{"compound": "rutile SnO2", "space_group": "P42/mnm", "system": "Ga on Sn's site next to In on Sn's site, charge -1, spin 1/2, about Cs symmetry, nucleus: Sn with 6 O at 2.01 to 2.16 Å, 2.16 Å from the atom with the most spin", "method": "DFT-HSE06", "remark": "the isotropic part lacks core polarization", "tin-119 hyperfine tensor eigenvalue with the smallest absolute value [MHz]": 131, "intermediate-magnitude principal component of the tin-119 hyperfine interaction [MHz]": 136, "A(¹¹⁹Sn) principal value (largest in magnitude) [MHz]": 154}